1. alpha-Al2O3 (space group R-3c), Ca on Al's site next to Cl on O's site, charge +2, spin 1, about C1 symmetry, nucleus: Ca with 7 O at 2.09 to 2.84 Å and 1 Cl at 2.50 Å, part of the defect, 4.04 Å from the atom with the most spin: DD-PBE0 on HSE06 geometries quadrupole coupling constant e²qQ/h of ⁴³Ca -3.93 MHz, net unpaired spin inside the atomic Voronoi polyhedron 0.029 electrons
2. hexagonal GaN, Al<sub>Ga</sub>-Ca<sub>Ga</sub>, charge 0, spin 1/2, about C1 symmetry, nucleus: Ca with 4 N at 2.20 to 2.26 Å, part of the defect, 2.26 Å from the atom with the most spin: PBEsol on HSE06 geometries quadrupole coupling constant e²qQ/h of ⁴³Ca -1.51 MHz, net unpaired spin inside the atomic Voronoi polyhedron 0.030 electrons